[r²SCAN+D3(BJ)] NbMo₃S₈ (Pmm2), under biaxial strain of +2.4% in the (010) plane, other dimensions fixed: mean distance to the nearest neighbour = 2.428 Å, shortest distance from S to its first shell of neighbours = 2.417 Å, longest distance from S to its first shell of neighbours = 2.471 Å
[PBE] HfSSe, sheet (remark: doubtful): mean distance to the nearest neighbour = 2.596 Å
[PBEsol] CuPt-ordered In₀.₅Al₀.₅P (R3m), under biaxial strain of -3.6% in the (0001) plane, other dimensions fixed: mean distance to the nearest neighbour = 2.358 Å, shortest distance from Al to its first shell of neighbours = 2.317 Å, longest distance from Al to its first shell of neighbours = 2.350 Å
[PBEsol] Mg₂InGa₃O₈ (R-3m), under biaxial strain of +1.6% in the (0001) plane, other dimensions fixed: mean distance to the nearest neighbour = 2.029 Å, shortest distance from Ga to its first shell of neighbours = 2.020 Å, longest distance from Ga to its first shell of neighbours = 2.071 Å
[PBE] Y₄Sb₂O (I4/mmm) (remark: doubtful): mean distance to the nearest neighbour = 2.718 Å, lattice constant c = 16.93 Å, mean distance from the Y site to its first shell of neighbours = 2.959 Å
[PBE] WMoO6 (Cmm2) (remark: doubtful): mean distance to the nearest neighbour = 1.784 Å
[LDA] Al₃V₃N₈ (P-6), shear strain of +1.5% between the [1-100] and [0001] directions: mean distance to the nearest neighbour = 1.767 Å, shortest distance from N to its first shell of neighbours = 1.721 Å, longest distance from N to its first shell of neighbours = 1.911 Å
[PBE] GeSb₂Te₄, ultrathin sheet: mean distance to the nearest neighbour = 3.007 Å, height between the outermost atoms = 10.88 Å, lattice constant a = 4.292 Å, mean distance from the Ge site to its 6 nearest neighbours = 3.008 Å
[PBEsol] GeSi₂O₆ (C2), shear strain of +1.5% between the [010] and [100] directions: mean distance to the nearest neighbour = 1.638 Å, shortest distance from O to its first shell of neighbours = 1.621 Å, longest distance from O to its first shell of neighbours = 1.745 Å
[r2SCAN] stannite-type Cu₂HgSnSe₄, shear strain of +1.5% between the [100] and [001] directions: mean distance to the nearest neighbour = 2.471 Å, shortest distance from Sn to its first shell of neighbours = 2.585 Å, longest distance from Sn to its first shell of neighbours = 2.590 Å
[PBEsol] Sn₂PbSi (P-4m2), constrained to the Sn₂GeSi lattice: mean distance to the nearest neighbour = 2.573 Å, mean distance from the Pb site to its 4 nearest neighbours = 2.725 Å
[PBEsol] BaTiO3 (Pm-3m), on the lattice of PbTiO3: mean distance to the nearest neighbour = 2.122 Å, mean distance from the Ba site to its 12 nearest neighbours = 2.772 Å
[PBEsol] Y₂Sc₃N₅ (R-3m), uniaxial strain ∥ [0001]: -3%, transverse dimensions constant: mean distance to the nearest neighbour = 2.275 Å, shortest distance from N to its first shell of neighbours = 2.255 Å, longest distance from N to its first shell of neighbours = 2.348 Å
[PBEsol] Y₂PICl₂ (Pmmm), constrained to the Y₂PBrCl₂ lattice: mean distance to the nearest neighbour = 2.708 Å, mean distance from the I site to its 2 nearest neighbours = 2.694 Å
[PBEsol] AlScTa2O8 (P2), +3% uniaxial strain along [001], other dimensions held: mean distance to the nearest neighbour = 1.947 Å, shortest distance from Sc to its first shell of neighbours = 2.063 Å, longest distance from Sc to its first shell of neighbours = 2.137 Å
[PBE] ZnHfO₃ (R3c), under biaxial strain of +2% in the (11-20) plane, other dimensions fixed (remark: doubtful: a control may not isolate what it is meant to, or may not be quite as described): mean distance to the nearest neighbour = 1.986 Å, shortest distance from Hf to its first shell of neighbours = 2.105 Å, longest distance from Hf to its first shell of neighbours = 2.121 Å